First-principles data

When rocksaline MgMoN2 is calculated with HSE06, the calculated direct gap Eg^dir is 2.38 eV. We ran HSE06 on Sr3Ta2O8 [#12] (ISPIN = 1) and found that its calculated direct gap Eg^dir is 5.90 eV and its theoretical density is 6.00 g/cm3. When CaGd4O7 [#2] is calculated with HSE06, the calculated direct gap Eg^dir is 5.33 eV. We ran HSE06 on Eu2MgH6 [#164] and found that its calculated direct gap Eg^dir is 2.16 eV. When hexagonal InGaO3 [#194] is calculated with HSE06, the calculated direct gap Eg^dir is 3.54 eV, the theoretical density is 6.73 g/cm3 and the energy relative to the most stable decomposition products is 10 meV/atom. Measurements on InGaO3 (β-Ga2O3 type, C2/m) find a band gap of 3.3 eV (approximate). We ran HSE06 on ordered ZnTe0.25Se0.75 [#160] and found that its calculated direct gap Eg^dir is 1.48 eV. When Ba2(BO3)Br [#164] is calculated with HSE06, the calculated direct gap Eg^dir is 4.89 eV. We ran r2SCAN on Na2MgGeO4 [#82] and found that its calculated direct gap Eg^dir is 4.29 eV. When HfV2O6 [#136] is calculated with r2SCAN+U, the calculated direct gap Eg^dir is 0.91 eV. When CuAl3P2Se2 [#115] is calculated with HSE06, the calculated direct gap Eg^dir is 1.90 eV. We ran HSE06 on dolomite-type SrSn(BO3)2 [R-3] and found that its calculated direct gap Eg^dir is 6.29 eV. We ran r2SCANh on SrNi4O8 [#166] and found that its calculated direct gap Eg^dir is 1.20 eV, its theoretical density is 4.56 g/cm3 and its energy relative to the most stable decomposition products is 37 meV/atom. We ran HSE06 on CsMgAs [P4/nmm] and found that its calculated direct gap Eg^dir is 1.88 eV. When CdAl4P4Se [#82] is calculated with HSE06, the calculated direct gap Eg^dir is 2.82 eV and the calculated E_gap with SO coupling is 2.54 eV. When sodium trititanate [#11] is calculated with HSE06, the calculated direct gap Eg^dir is 4.84 eV. As measured, it has an optical gap of 3.7 eV (pristine, undoped, UV-vis diffuse reflectance). We ran r2SCAN+U on Ba2CoGe2O7 [#15] and found that its calculated direct gap Eg^dir is 2.91 eV.